Task: estimate the r2SCAN result for V2RhIr5 [Amm2].
Answer: interband ε2 (0.5 eV) 42, interband ε2 (0.75 eV) 40, interband ε2 (1 eV) 37, interband ε2 (1.25 eV) 45, interband ε2 (1.5 eV) 51 and interband ε2 (2 eV) 54

Q: What does r²SCAN shifted to the HSE06 gap give for Cu2CdGeSe2S2 [C2]?
A: The theoretical onset above band gap is 0.04 eV, the onset of direct absorption at 10 per μm is 2.20 eV, the direct absorption at 589 nm is 8.7 per μm and the efficiency of an ideal solar cell 0.5 μm thick by direct absorption is 31.8 %.

Task: estimate the r2SCAN result for BaRhZn2 [R-3m].
Answer: wavelength (dip in reflectance) 540 nm and reflectance (dip in reflectance) 53 %

Task: estimate the r²SCAN+U shifted to the HSE06 gap result for PbFe2O(BO3)2 [R32].
Answer: refractive index at 589 nm (across c) 1.82 and refractive index at 589 nm (along c) 1.92